First-principles data

Task: estimate the r2SCAN+rVV10 result for CeAcN₂I (space group P2₁/m).
Answer: mean electron effective mass 9.80 electron masses

Q: What does r2SCAN give for Co₃As (space group Cmcm)?
A: The mean Bader basin volume (Co) is 10.6 Å³ and the mean Bader basin volume (As) is 16.2 Å³.